Task: estimate the r2SCAN+D3(BJ) result for Sb substituting for Sn in Pd6SnBi2 (Cm) (1 in 4) (remark: doubtful).
Answer: ΔE<sub>sub</sub> 0.39 eV

Q: What does HSE06+D3(BJ) give for a Cl<sub>Se</sub> center (site 1 of 2) in S<sub>4</sub>Se<sub>2</sub>Sn<sub>3</sub> (P3m1) (site fraction 1/14) (remark: doubtful: it includes the strain energy of another functional's geometry)?
A: The ΔE<sub>sub</sub> is -0.30 eV.

Q: What does HSE06+D3(BJ) give for a Sb<sub>Sn</sub> center in S<sub>8</sub>SnTi<sub>2</sub>Zr (P2/m) (site fraction 1/4) (remark: doubtful: it includes the strain energy of another functional's geometry)?
A: The ΔE<sub>sub</sub> is 0.94 eV.

Q: What does MS1 give for a Bi<sub>Ge</sub> center in Cu<sub>7</sub>Ge (Fm-3m) (site fraction 1/4) (remark: doubtful: it includes the strain energy of another functional's geometry)?
A: The ΔE<sub>sub</sub> is 1.81 eV.

Q: What does HSE06 hybrid DFT give for a Ta<sub>Sc</sub> center in Cu<sub>2</sub>Ga<sub>2</sub>ScY (P-3m1) (site fraction 1/6)?
A: The ΔE<sub>sub</sub> is 1.54 eV.

Task: estimate the HSE06 hybrid DFT result for an In<sub>Pd</sub> center (next to 6 Pd and 8 Sc) in Pd<sub>3</sub>RhSc<sub>4</sub> (P4/mmm) (site fraction 1/12).
Answer: ΔE<sub>sub</sub> 1.34 eV

Task: estimate the DFT (PBEsol) result for a Se<sub>I</sub> center (site 2 of 2) in a sheet of Bi<sub>2</sub>I<sub>2</sub>STe (site fraction 1/12).
Answer: ΔE<sub>sub</sub> 1.47 eV

Q: What does r2SCAN+SOC give for a Zr<sub>Ti</sub> center in B19 PdTi (Pmma) (site fraction 1/16) (remark: doubtful: it includes the strain energy of another functional's geometry)?
A: The ΔE<sub>sub</sub> is -0.05 eV.

Q: What does HSE06 hybrid DFT give for a Se<sub>P</sub> center (site 2 of 2) in As<sub>3</sub>In<sub>8</sub>N<sub>3</sub>P<sub>2</sub> (Pm) (site fraction 1/4) (remark: doubtful: it includes the strain energy of another functional's geometry)?
A: The ΔE<sub>sub</sub> is -1.01 eV.

Task: estimate the vdW-DF-cx result for a Pt<sub>Ru</sub> center (4-fold site) in As<sub>4</sub>MgRu<sub>6</sub> (P-6m2) (site fraction 1/18) (remark: doubtful: it includes the strain energy of another functional's geometry).
Answer: ΔE<sub>sub</sub> -0.46 eV

Task: estimate the DFT-LDA result for a P<sub>Bi</sub> center (site 2 of 2) in As<sub>2</sub>Bi<sub>3</sub>La<sub>6</sub>Sb (P-1) (site fraction 1/9) (remark: doubtful: it includes the strain energy of another functional's geometry).
Answer: ΔE<sub>sub</sub> -0.50 eV

Q: What does HSE06 hybrid DFT give for V substituting for Nb in LiNbTe2 (P63/mmc) (1 in 8) (remark: doubtful: it includes the strain energy of another functional's geometry)?
A: The ΔE<sub>sub</sub> is 0.90 eV.

Task: estimate the HSE06 hybrid DFT result for a Sn<sub>Ga</sub> center in chalcopyrite CuGaS<sub>2</sub> (site fraction 1/8) (remark: doubtful: it includes the strain energy of another functional's geometry).
Answer: ΔE<sub>sub</sub> 2.31 eV

Task: estimate the optB88-vdW result for a Zr<sub>Hf</sub> center (next to 4 C and 2 N) in CHf<sub>2</sub>N<sub>2</sub>Nb (I4mm) (site fraction 1/10) (remark: doubtful: it includes the strain energy of another functional's geometry).
Answer: ΔE<sub>sub</sub> 0.13 eV

Q: What does r2SCAN meta-GGA give for a Bi<sub>Sn</sub> center in Ag<sub>2</sub>CuS<sub>4</sub>Sn (I-4) (site fraction 1/4)?
A: The ΔE<sub>sub</sub> is 1.11 eV.

Task: estimate the HSE06 hybrid DFT result for a Bi<sub>Ag</sub> center in L12 Ag<sub>3</sub>In (site fraction 1/24) (remark: doubtful).
Answer: ΔE<sub>sub</sub> 0.63 eV

Q: What does DFT (PBEsol) give for a Bi<sub>In</sub> center in 2H-AsIn (site fraction 1/18) (remark: doubtful)?
A: The ΔE<sub>sub</sub> is 1.26 eV.

Q: What does r2SCAN meta-GGA give for Hg substituting for Ga in wurtzite GaAs (P63mc) (1 in 18)?
A: The ΔE<sub>sub</sub> is 1.80 eV.

Task: estimate the HSE06 hybrid DFT result for a Pd<sub>Cu</sub> center (site 1 of 2) in kesterite-type Cu<sub>2</sub>GeS<sub>4</sub>Zn (site fraction 1/8) (remark: doubtful: it includes the strain energy of another functional's geometry).
Answer: ΔE<sub>sub</sub> 1.32 eV

Q: What does MACE-MPA-0 (machine-learned potential) give for a Se<sub>N</sub> center in HfN (P6<sub>3</sub>/mmc) (site fraction 1/24)?
A: The ΔE<sub>sub</sub> is 4.47 eV.

Task: estimate the vdW-DF2 result for a Nb<sub>Al</sub> center in L12 Al<sub>3</sub>Ti (Pm-3m) (site fraction 1/24) (remark: doubtful: it includes the strain energy of another functional's geometry).
Answer: ΔE<sub>sub</sub> 0.00 eV

Q: What does r2SCAN+D3(BJ) give for a Br<sub>Te</sub> center (site 1 of 3) in a sheet of Pt<sub>4</sub>S<sub>2</sub>Se<sub>3</sub>Te<sub>3</sub> (site fraction 1/6)?
A: The ΔE<sub>sub</sub> is 0.02 eV.

Task: estimate the r2SCAN+rVV10 result for a Ti<sub>V</sub> center (site 2 of 2) in AsC<sub>2</sub>InV<sub>4</sub> (P-6m2) (site fraction 1/16).
Answer: ΔE<sub>sub</sub> -0.75 eV

Q: What does DFT (PBEsol) give for a Ni<sub>Cu</sub> center (site 2 of 4) in ζ-Cu<sub>10</sub>Sn<sub>3</sub> (P6<sub>3</sub>/m) (site fraction 1/20) (remark: doubtful)?
A: The ΔE<sub>sub</sub> is -0.13 eV.

Q: What does r2SCAN meta-GGA give for Si substituting for Ga in Nb3GaC2 (P63/mmc) (1 in 8)?
A: The ΔE<sub>sub</sub> is 0.24 eV.

Task: estimate the DFT (PBEsol) result for a Ge<sub>Ga</sub> center in GaHSiSr (P3m1) (site fraction 1/9) (remark: doubtful).
Answer: ΔE<sub>sub</sub> 0.82 eV

Q: What does DFT (PBEsol) give for a Pd<sub>Al</sub> center in cubic AlP (site fraction 1/27) (remark: doubtful)?
A: The ΔE<sub>sub</sub> is 2.21 eV.

Q: What does MACE-MPA-0 (machine-learned potential) give for a Ti<sub>Pd</sub> center in face-centered cubic Pd (site fraction 1/27)?
A: The ΔE<sub>sub</sub> is -3.06 eV.

Q: What does mBEEF give for a Ga<sub>Zn</sub> center in IrLaZn (P31m) (site fraction 1/9) (remark: doubtful: it includes the strain energy of another functional's geometry)?
A: The ΔE<sub>sub</sub> is -0.65 eV.

Task: estimate the optB88-vdW result for Sb substituting for S in Pt4SSe6Te (P1) (1 in 4) (remark: doubtful: it includes the strain energy of another functional's geometry).
Answer: ΔE<sub>sub</sub> 0.53 eV

Task: estimate the r2SCAN+rVV10 result for a Cr<sub>Al</sub> center in 211 MAX phase AlCNb<sub>2</sub> (site fraction 1/8) (remark: doubtful).
Answer: ΔE<sub>sub</sub> 1.79 eV

Task: estimate the r2SCAN+rVV10+SOC result for Tl substituting for Al in MgV4AlC2 (P-6m2) (1 in 4).
Answer: ΔE<sub>sub</sub> 1.29 eV